First-principles data

[r²SCAN+rVV10] orthorhombic In2AlAs3 (#36): density = 5.09 g/cm³, E_hull (compound itself excluded from the hull) = 17 meV/atom, cohesive energy per atom = 3.46 eV/atom
[r²SCANh] triclinic Cu23ZnAs7PoS32 (#1): density = 4.61 g/cm³, E_hull (compound itself excluded from the hull) = 21 meV/atom
[vdW-DF3-opt2] monoclinic PbSnSeS (#8): density = 6.92 g/cm³, E_hull (compound itself excluded from the hull) = 25 meV/atom
[r²SCAN+rVV10] monoclinic MgPtTe4 (#10): density = 7.62 g/cm³, cohesive energy per atom = 3.43 eV/atom, density of states at the Fermi level = 0.323 per eV per atom
[r²SCAN] MoGe2 (P6222), no spin: density = 8.87 g/cm³, cohesive energy per atom = 4.50 eV/atom, density of states at the Fermi level = 0.07 per eV per atom; vs expt.: MoGe2 (β, MoSi2 type, I4/mmm): density 8.91 g/cm³ (calculated from X-ray cell)
[r²SCAN] orthorhombic Au2GaGe3As (#51): density = 8.32 g/cm³, E_hull (compound itself excluded from the hull) = 64 meV/atom, cohesive energy per atom = 3.52 eV/atom, density of states at the Fermi level = 0.20 per eV per atom
[optB88-vdW] monoclinic CuNb7S16 (#13): density = 4.36 g/cm³, E_hull (compound itself excluded from the hull) = 51 meV/atom, density of states at the Fermi level = 0.57 per eV per atom
[r²SCAN+rVV10] Bi6As10O23 (P1): density = 6.41 g/cm³, cohesive energy per atom = 4.17 eV/atom